At the rev-vdW-DF2//r2SCAN+rVV10 level, the reaction F(g) → F(surface) on initially unpassivated rhodium (100) surface with fluorine adsorbed to an areal density of 20.9 atoms/nm² (lateral cell area of 1.15 nm²) (remark: r2SCAN+rVV10 missed its lab check; a rebuilt layer, which a real surface needn't reach; its electronic state is in doubt; r2SCAN+rVV10's magnetism here may be an artefact) shows an avg. reaction energy, zero to current coverage of -3.44 eV.
According to r2SCAN+rVV10, the reaction O(surface) + 2 HF(g) → 2 F(surface) + H2O(g) on fluorinated rutile-type GeO₂(110) bearing 5.6 terminal and 5.6 bridging F per nm², following O-to-F exchange of 0.9 O/nm² (2 F per O) (lateral cell area of 1.07 nm²) (remark: not checked against measurements; a rebuilt layer, which a real surface needn't reach; sensitive to the slab's thickness) has an avg. reaction energy, zero to current coverage of 0.04 eV.
According to r2SCAN+rVV10, the reaction O(surface) + 1/2 S2(g) → S(surface) + 1/2 O2(g) on initially bare tetragonal SrTiO3(001), TiO2-ended, after replacing 7.4 O per nm² by S (1.21 nm² cell) (remark: not checked against measurements; a rebuilt layer, which a real surface needn't reach) has an avg. reaction energy, zero to current coverage of 1.83 eV.
According to HSE06//r2SCAN+rVV10, the reaction O(surface) + 2 HCl(g) → 2 Cl(surface) + H2O(g) on initially clean m-ZrO₂(001) after O → 2 Cl exchange at 0.9 O/nm² (rearranged structure) (lateral cell area of 1.07 nm²) (remark: not checked against measurements) has an avg. reaction energy, zero to current coverage of -2.56 eV.
At the r2SCAN+rVV10 level, the reaction F(g) → F(surface) on Ir(111) carrying 0.25 ML fcc-site O in a (2×2) overlayer, with 15.7 F atoms per nm² adsorbed (lateral cell area of 1.02 nm²) (remark: this method missed its lab check; a rebuilt layer, which a real surface needn't reach) shows an avg. reaction energy, zero to current coverage of -3.07 eV.
According to r2SCAN+rVV10, the reaction 1/2 O2(g) → O(surface) on initially unpassivated niobium (110) surface with oxygen adsorbed to an areal density of 26.1 atoms/nm² (lateral cell area of 0.92 nm²) (remark: this method missed its lab check; a rebuilt layer, which a real surface needn't reach) has an avg. reaction energy, zero to current coverage of -4.68 eV and an average reaction energy from 19.5 per nm² to this coverage of -4.22 eV.
According to RPBE//r2SCAN+rVV10, the reaction Cl(g) → Cl(surface) on GaN(101̄0) slab, initially bare, with Cl surface coverage of 4.1 atoms per square nanometre (lateral cell area of 0.99 nm²) (remark: not checked against measurements) has an avg. reaction energy, zero to current coverage of -2.39 eV.
At the HSE06//r2SCAN+rVV10 level, the reaction H(surface) + 1/2 F2(g) → F(surface) + 1/2 H2(g) on diamond(100)-(2×1), with one H on each dimer atom, after replacing 11.9 H per nm² by F (lateral cell area of 1.01 nm²) (remark: r2SCAN+rVV10 missed its lab check on metals) shows an avg. reaction energy, zero to current coverage of -1.80 eV.
According to HSE06//r2SCAN+rVV10, the reaction OH(surface) + 1/2 Br2(g) → Br(surface) + 1/2 O2(g) + 1/2 H2(g) on OH/NH-terminated β-Si₃N₄(0001) (6.0/6.0 per nm²) after swapping 0.7 OH per nm² for Br (lateral cell area of 1.50 nm²) (remark: not checked against measurements; the starting surface has a lower form) has an avg. reaction energy, zero to current coverage of 2.49 eV.
According to rev-vdW-DF2//r2SCAN+rVV10, the reaction N(g) → N(surface) on initially bare CoSi2(111), ending in a Si-Co-Si trilayer, after adsorbing 0.9 N per nm² (1.10 nm² cell) (remark: not checked against measurements; a rebuilt layer, which a real surface needn't reach; r2SCAN+rVV10's magnetism here may be an artefact) has an avg. reaction energy, zero to current coverage of -5.19 eV.
According to HSE06//r2SCAN+rVV10, the reaction HBr(g) → HBr(surface, split or whole) on originally adsorbate-free (111) facet of bixbyite Y₂O₃ after an uptake of 3.1 HBr per nm² (lateral cell area of 1.94 nm²) (remark: not checked against measurements; a rebuilt layer, which a real surface needn't reach) has an avg. reaction energy, zero to current coverage of -2.63 eV and an average reaction energy from 1.5 per nm² to this coverage of -2.03 eV.
At the HSE06//r2SCAN+rVV10 level, the reaction H(surface) + HI(g) → I(surface) + H2(g) on 4H-SiC(000-1), with one H on each top C atom, after replacing 9.2 H per nm² by I (0.98 nm² cell) (remark: r2SCAN+rVV10 missed its lab check on metals; on the hexagonally stacked one of this polytype's two terraces; this coverage is unstable against its neighbours, or a lower structure was missed) shows an avg. reaction energy, zero to current coverage of 2.05 eV and an average reaction energy from 6.1 per nm² to this coverage of 3.87 eV.
According to RPBE//r2SCAN+rVV10, the reaction HCl(g) → Cl(surface) + 1/2 H2(g) on In₀.₅Ga₀.₅As(110) slab, initially bare, with Cl surface coverage of 12.3 atoms per square nanometre (lateral cell area of 1.46 nm²) (remark: r2SCAN+rVV10 missed its lab check on metals; a rebuilt layer, which a real surface needn't reach; the alloy is an ordered stand-in) has an avg. reaction energy, zero to current coverage of -0.39 eV.
At the HSE06//r2SCAN+rVV10 level, the reaction 1/2 Br2(g) → Br(surface) on pristine p(2×2)-reconstructed Si₀.₅Ge₀.₅(100) slab with tilted dimers after Br adsorption at 8.2 per nm² (lateral cell area of 1.23 nm²) (remark: r2SCAN+rVV10 missed its lab check on metals; a rebuilt layer, which a real surface needn't reach; one random arrangement of the alloy) shows an average reaction energy from 6.5 per nm² to this coverage of -0.37 eV.
At the rev-vdW-DF2//r2SCAN+rVV10 level, the reaction I(g) → I(surface) on germanium (100) surface, initially bare with p(2×2) buckled dimers, with 3.1 × 10¹⁴ I atoms/cm² adsorbed (lateral cell area of 1.28 nm²) (remark: r2SCAN+rVV10 missed its lab check on metals) shows an avg. reaction energy, zero to current coverage of -2.59 eV.
According to r2SCAN+rVV10, the reaction HBr(g) → HBr(surface, split or whole) on initially bare m-WO₃(001) after adsorption of 1.8 HBr/nm² (lateral cell area of 1.08 nm²) (remark: not checked against measurements) has an avg. reaction energy, zero to current coverage of -0.98 eV and an average reaction energy from 0.9 per nm² to this coverage of -1.17 eV.
According to rev-vdW-DF2//r2SCAN+rVV10, the reaction 1/2 O2(g) → O(surface) on initially unpassivated silver (111) surface with oxygen adsorbed to an areal density of 4.6 atoms/nm² (lateral cell area of 0.86 nm²) (remark: r2SCAN+rVV10 missed its lab check; a rebuilt layer, which a real surface needn't reach) has an avg. reaction energy, zero to current coverage of -0.49 eV and an average reaction energy from 3.5 per nm² to this coverage of -0.50 eV.
At the rev-vdW-DF2//r2SCAN+rVV10 level, the reaction Br(g) → Br(surface) on initially bare Ru(10-10), after adsorbing 17.4 Br per nm² (0.92 nm² cell) (remark: r2SCAN+rVV10 missed its lab check; a lower structure may exist; a rebuilt layer, which a real surface needn't reach; its electronic state is in doubt; r2SCAN+rVV10's magnetism here may be an artefact) shows an avg. reaction energy, zero to current coverage of -2.40 eV.
At the r2SCAN+rVV10 level, the reaction OH(surface) + HF(g) → F(surface) + H2O(g) on hydroxyl-terminated MgO(111) slab with 13.1 bridging OH per nm², modified by substituting F for 6.6 OH per nm² (lateral cell area of 0.92 nm²) (remark: not checked against measurements) shows an avg. reaction energy, zero to current coverage of -0.84 eV and an average reaction energy from 3.3 per nm² to this coverage of -0.77 eV.
At the rev-vdW-DF2//r2SCAN+rVV10 level, the reaction 1/2 I2(g) → I(surface) on ZrN(100) slab, initially bare, with I surface coverage of 9.5 atoms per square nanometre (lateral cell area of 0.84 nm²) (remark: not checked against measurements) shows an avg. reaction energy, zero to current coverage of -1.33 eV and an average reaction energy from 7.2 per nm² to this coverage of 0.11 eV.
At the r2SCAN+rVV10 level, the reaction I(g) → I(surface) on initially bare Au(100), after adsorbing 5.9 I per nm² (1.34 nm² cell) (remark: this method missed its lab check) shows an avg. reaction energy, zero to current coverage of -2.49 eV.
At the rev-vdW-DF2//r2SCAN+rVV10 level, the reaction HBr(g) → Br(surface) + 1/2 H2(g) on InP(110) slab, initially bare, with Br surface coverage of 10.9 atoms per square nanometre (lateral cell area of 1.47 nm²) (remark: r2SCAN+rVV10 missed its lab check on metals; a rebuilt layer, which a real surface needn't reach) shows an avg. reaction energy, zero to current coverage of -0.86 eV.
According to rev-vdW-DF2//r2SCAN+rVV10, the reaction 1/2 Br2(g) → Br(surface) on initially bare GaAs(110), after adsorbing 1.5 Br per nm² (1.35 nm² cell) (remark: r2SCAN+rVV10 missed its lab check on metals) has an avg. reaction energy, zero to current coverage of -1.33 eV.
According to HSE06//r2SCAN+rVV10, the reaction O(surface) + H2S(g) → S(surface) + H2O(g) on initially bare α-Al2O3(1-102), after replacing 6.6 O per nm² by S (lateral cell area of 1.22 nm²) (remark: not checked against measurements; a rebuilt layer, which a real surface needn't reach) has an avg. reaction energy, zero to current coverage of 0.62 eV and an average reaction energy from 4.1 per nm² to this coverage of 0.57 eV.
According to r2SCAN+rVV10, the reaction O(surface) + F2(g) → 2 F(surface) + 1/2 O2(g) on rearranged fluorinated (0001) surface of hexagonal La₂O₃, with F, after O → 2 F exchange at 5.0 O per nm² (lateral cell area of 1.20 nm²) (remark: not checked against measurements) has an avg. reaction energy, zero to current coverage of -5.63 eV.